Calculated properties

With HSE06, we obtain for a (1 0 0)-oriented Au3Ag4 surface (C2/m, monoclinic) (film thickness 12.3 Å) a workfunction of 4.60 eV.

Calculations on the point defect Cl_S (next to 1 Sn and 2 Ti) in a sheet of Hf2Ti2SnS10 (1/30 substitution) with r²SCAN yield a workfunction of 5.63 eV.

With PBEsol, we obtain for a (10-10)-oriented Mg2Pd3Sn surface (P-3m1, trigonal) (film thickness 3.9 Å) a workfunction of 3.54 eV.

With rVV10, we obtain for a sheet of Sn2Te3 (R-3m) (3 layers) a workfunction of 5.10 eV.

Calculations on an ultrathin sheet of ZrTi2SnSe8 (P2/m, monoclinic) (number of layers: 2) with LDA (remark: doubtful) yield a workfunction of 5.91 eV.

With r²SCAN, we obtain for a (0 1 0)-oriented ScHfAu4 surface (C2/m, monoclinic) (film thickness 3.5 Å) a workfunction of 4.24 eV.

Calculations on the point defect V_Nb× (10-fold site) in a sheet of Nb3Se2 (supercell of 45 atoms) with PBEsol yield a workfunction of 4.13 eV.

Calculations on a (10-11)-oriented Co2ZnSn4 surface (R-3m, rhombohedral) (film thickness 7.2 Å) with HSE06 yield a workfunction of 4.53 eV.

With rMS-RPBEl, we obtain for the (100) surface of LaNiCuAl2 (P4/nmm) (8.4 Å film) a workfunction of 3.56 eV.

With r²SCAN, we obtain for a (0 1 0)-oriented Ge6SiC surface (Cm, monoclinic) (film thickness 5.6 Å) a workfunction of 5.02 eV.

Calculations on a (0 0 1)-oriented PtBiSe surface (P213, cubic) (film thickness 12.9 Å) with r²SCAN yield a workfunction of 4.52 eV.

Calculations on a (1 0 1)-oriented Hf4CoP surface (P4/mcc, tetragonal) (film thickness 4.0 Å) with r²SCAN yield a workfunction of 3.72 eV.

With r²SCAN, we obtain for a (11-20)-oriented Rh2Zn4GeSi surface (P-6m2, hexagonal) (film thickness 10.2 Å) a workfunction of 4.76 eV.

With r²SCAN, we obtain for a (1 0 1)-oriented ThCr2Si2-type BaRu2As2 surface (I4/mmm, tetragonal) (film thickness 11.8 Å) a workfunction of 4.19 eV.

With SOGGA, we obtain for a (1 0 1)-oriented MgSc4Al5 surface (P4/mmm, tetragonal) (film thickness 9.3 Å) a workfunction of 3.62 eV.

With BEEF-vdW, we obtain for a film, in (001) orientation, of NiAu2 (approx. thickness 13 Å, Ag instead of the outermost Au) a workfunction of 4.35 eV.

With HSE06, we obtain for a (1 0 0)-oriented MgVGe surface (P4/nmm, tetragonal) (film thickness 3.8 Å) a workfunction of 4.09 eV.

Calculations on a film, in (101) orientation, of VMo4Si3 (~11 Å thick, indexed on the ordered crystal's axes) with vdW-DF-cx yield a workfunction of 4.24 eV.

Calculations on a (11-20)-oriented SrLaIr2Ga2 surface (P-3m1, trigonal) (film thickness 6.4 Å) with HSEsol yield a workfunction of 3.36 eV.

With HSE06, we obtain for the (110) surface of CrMnRuSb (F-43m) (6.5 Å film) a workfunction of 4.39 eV.

Calculations on a (1 1 0)-oriented Y2NiZn surface (Fm-3m, cubic) (film thickness 12.1 Å) with HSE06 yield a workfunction of 3.36 eV.

With optB86b-vdW, we obtain for a (1 1 0)-oriented NbCo4Al5 surface (P4/mmm, tetragonal) (film thickness 8.0 Å) a workfunction of 4.81 eV.

With r²SCAN, we obtain for the (110) surface of NbWMo3 (I4mm) (8.9 Å film) a workfunction of 4.54 eV.

Calculations on a (10-10)-oriented RhNi2Te6 surface (P-31m, trigonal) (film thickness 5.8 Å) with vdW-DF3-opt1 yield a workfunction of 5.24 eV.